According to r2SCAN, rhombohedral Ga4MgAs4Se (R3m) has an electron effective mass m* of 0.07 mₑ.
According to HSE06, rhombohedral ordered LiGeAs0.25P0.75 (R3m) has an electron effective mass m* of 0.30 mₑ.
At the r²SCAN+D3(BJ)-ATM level, K2InF5 (P4/mmm) shows an electron effective mass m* of 0.64 mₑ.
At the r2SCAN level, tetragonal BiLiF4 (I41/amd) shows an electron effective mass m* of 1.05 mₑ.
At the PBEsol level, trigonal Zn5BeO6 (P31m) shows an electron effective mass m* of 0.22 mₑ.
At the rSCAN level, rhombohedral PbCaAgLiBr6 (R3) shows an electron effective mass m* of 0.96 mₑ.
According to HSE06, Cs2InScS4 (P-3m1) has an electron effective mass m* of 0.73 mₑ.
According to rSCAN, cubic RbCsSe (F-43m) has an electron effective mass m* of 0.33 mₑ.
According to r2SCAN, tetragonal KRb5SOTe (P4mm) has an electron effective mass m* of 0.50 mₑ.
At the AM05 level, Mg2V2O7 (C2/m) (remark: doubtful) shows an electron effective mass m* of 2.21 mₑ.
According to PBEsol+D3, triclinic InPS3Se (P1) has an electron effective mass m* of 0.34 mₑ.
At the PBEsol+D3 level, rhombohedral LaLiS2 (R-3m) shows an electron effective mass m* of 0.46 mₑ.
According to HLE17, CsZnSb (P63/mmc) has an electron effective mass m* of 0.05 mₑ.
At the GAM level, rhombohedral Al5In2As7 (R3m) shows an electron effective mass m* of 0.06 mₑ.
At the HSE06 level, CaCdHgF6 (Imm2) shows an electron effective mass m* of 0.51 mₑ.
According to WC, monoclinic Zn5MgSe6 (Cm) has an electron effective mass m* of 0.11 mₑ.
At the MGGAC level, MnSnF6 (Fm-3m) (remark: not the ground state) shows an electron effective mass m* of 0.55 mₑ.
According to r²SCAN+rVV10, monoclinic Mn2PbI6 (C2/m) has an electron effective mass m* of 1.30 mₑ.
At the TM level, BaCaAuAs (F-43m) shows an electron effective mass m* of 0.14 mₑ.
At the vdW-DF3-opt1 level, tetragonal Al2CO (I-42d) shows an electron effective mass m* of 0.37 mₑ.
At the HLE17 level, trigonal Al4Ga2P3As3 (P3m1) shows an electron effective mass m* of 0.17 mₑ.
At the PBEsol level, orthorhombic MgSiPAs (I212121) shows an electron effective mass m* of 0.34 mₑ.
At the r2SCAN level, monoclinic ordered KMgSb0.5P0.5 (P21/m) (2 + 2 superlattice) shows an electron effective mass m* of 0.21 mₑ.
According to MS2, K3SbS3 (R3m) has an electron effective mass m* of 0.81 mₑ.
According to r2SCAN, tetragonal ordered Mg0.25Cd0.25Hg0.5S (I-42m) has an electron effective mass m* of 0.14 mₑ.
At the TASK level, orthorhombic ordered HgS0.75Se0.25 (Pmn21) shows an electron effective mass m* of 0.05 mₑ.
According to r2SCAN, orthorhombic Cd4Mg2S5Se (Pmm2) has an electron effective mass m* of 0.27 mₑ.
At the optB88-vdW level, tetragonal ordered Ge0.2Sn0.8Se0.2Te0.8 (I4mm) shows an electron effective mass m* of 0.22 mₑ.
At the PBEsol level, trigonal Sr2RaSe3 (P-3m1) shows an electron effective mass m* of 0.39 mₑ.
According to PBEsol, tetragonal Ga2S5 (I4/m) has an electron effective mass m* of 0.26 mₑ.
According to LDA, BeCd2SeTe2 (P3m1) has an electron effective mass m* of 0.10 mₑ.
At the r²SCAN+D3(BJ) level, monoclinic VScO4 (C2/m) (remark: doubtful) shows an electron effective mass m* of 1.69 mₑ.